Simulation summary

| Crystal | Space group | System | Theory | Remark | Result | expt. |
|---|---|---|---|---|---|---|
| Sn$_{3}$SSe$_{5}$ | - | 2D sheet, strained +2% along both in-plane axes | RPBE | doubtful | EA 5.10 eV | - |
| TiPTe3 | R-3 | - | r2SCAN | - | net spin moment 0.21 μ_B/atom | - |
| tetragonal CeRhCd$_{2}$In$_{3}$ | No. 115 | (100) biaxial strain, ε = +2% | PET-OMat-S (machine-learned potential) | - | volume 24.5 A^3/atom | - |
| monoclinic Pt$_{3}$NiGe$_{2}$Si$_{2}$ | No. 6 | (010) biaxial strain, ε = +1.6% | PBE | - | distance from Ge to its farthest first-shell neighbor 2.872 Å; perpendicular strain ε$_{⊥}$ along the (010) normal -1.944 % | - |
| triclinic In$_{3}$As$_{2}$Sb | No. 1 | (010) biaxial strain, ε = +1.5% | PBEsol | doubtful: it relaxed to a cell whose proportions differ from the given one's by over 8% | total energy per atom referenced to zero strain 4.102 meV per atom; direction-averaged in-plane stress σ$_{ip}$ (positive for tension) 1.436 GPa | - |
| orthorhombic Ba$_{2}$ZrTiO$_{6}$ | No. 38 | - | GLLB-SC | doubtful | direction-averaged hole mass m$_{h}$ (harmonic mean) 1.524 m_0 | - |
| monoclinic Sn$_{3}$Ge$_{4}$SeTe$_{6}$ | No. 8 | - | PET-MAD-S 1.6 (machine-learned potential) | - | volume 29.5 A^3/atom | - |
| tetragonal CdHgSe$_{2}$ | No. 115 | - | PET-OMat-S (machine-learned potential) | - | volume 30.4 A^3/atom | - |
| 2H-silver aluminate | - | - | PBEsol | - | lattice parameter a 2.882 Å; lattice parameter c 12.18 Å; D$_{calc}$ 6.324 g cm⁻³; mean NN distance 1.962 Å; shortest Ag nearest-neighbour distance 2.088 Å; distance from Ag to its farthest first-shell neighbor 2.088 Å | a = 2.896, c = 12.219 Å (2H, single crystal, X-ray diffraction) |
| rhombohedral RuIrSi$_{4}$ | No. 166 | - | PET-OMat-S (machine-learned potential) | without LO-TO splitting | top zone-centre optical mode 347 cm^-1 | - |
| orthorhombic SnSiO$_{4}$ | No. 65 | (001) biaxial strain, ε = -3% | PBE | without LO-TO splitting | top zone-centre optical mode 863 cm^-1 | - |
| CuPt-ordered InGaSb2 | R3m | - | PET-OMAD-S+D3(BJ) (machine-learned potential) | - | energy difference ΔE with respect to the P-4m2 ordered configuration 6.798 meV per atom | - |
| Pt3Li | Pm-3m | - | PBEsol | - | D$_{calc}$ 17.55 g cm⁻³; mean NN distance 2.706 Å; lattice parameter a 3.827 Å; Li-site bond length averaged over the 12 nearest neighbours 2.706 Å | - |
| rhombohedral KTiSe$_{2}$ | No. 160 | (0001) biaxial strain, ε = -3% | PBEsol | - | lattice parameter a 3.622 Å; lattice parameter c 23.30 Å; D$_{calc}$ 4.608 g cm⁻³; mean NN distance 2.719 Å; shortest Se nearest-neighbour distance 2.578 Å; distance from Se to its farthest first-shell neighbor 2.584 Å | - |
| Fe2PBr | R-3m | - | PBEsol | - | net spin moment 0.49 μ_B/atom | - |
| W2Mo2SSe7 | Pm | +4.5% biaxial strain in the (001) plane | GFN1-xTB (tight binding) | - | electron band mass 0.90 m_0 | - |